DFT results

| Compound | Case | Theory | Remark | Ca 2p XPS chemical shift vs. Ca on the Zr site (q = -2) [eV] |
|---|---|---|---|---|
| m-zirconium oxide | substitutional germanium impurity at the zirconium site neighboring a substitutional calcium impurity at the zirconium site, charge -2, atom: Ca with 7 O at 2.22 to 2.48 Å, part of the defect | PBEsol ΔSCF on r²SCAN geometries | such values missed their lab check, which had only other elements | 0.31 |